Crystal; Space group; System; Theory; Remark; Computed occupied-unoccupied gap [eV]
Bi2Sb2SeTe5; -; Ge substituting for Sb in a sheet, 1 in 4; r²SCAN+rVV10; -; 0.000
Al2AsSb; #156; neutral As monovacancy (V_As) (site 3 of 3), 48-atom simulation cell; PBEsol+D3(BJ); -; 0.000
wurtzite InAs; #186; neutral In monovacancy (V_In), -3% biaxial strain in the (0001) plane, 36-atom supercell; PW91; -; 0.000
GeS; -; Sb incorporated on the S sublattice (Sb_S) in a sheet, 6.25% Sb doping; HSE06; doubtful: the step to a band edge, which was taken from another method's bands, may not hold here; 0.297
tetragonal PbVO3; -; -; r²SCAN; -; 1.002
Hf2SnS6; -; neutral Sn antisite on the S site (Sn_S) (next to 2 Hf and 1 Sn) in a sheet, 27-atom simulation cell; PBEsol; doubtful: the k-points may have missed a band edge, or a crossing of bands; 0.185
SiSn; #156; neutral Sn monovacancy (V_Sn) (site 1 of 3), 24-atom simulation cell; PBEsol; doubtful: the moment doesn't fit the electron count, so bands are partly filled on this k-mesh; 0.000
IrCo3Si4; #146; -; MS2; -; 0.000
C; #69; neutral H interstitial defect (H_i), 48-atom simulation cell; vdW-DF2; -; 0.000
MgCd2ZnO4; #156; Cu incorporated on the Cd sublattice (Cu_Cd) (site 1 of 2), sublattice concentration 1/8; HSE06; -; 0.000
Si3Ge5; #8; -; PBEsol; -; 0.093
Ga4TeSe3; #156; Si incorporated on the Ga sublattice (Si_Ga) (site 4 of 4), 25% Si doping; PBE+D2; -; 0.000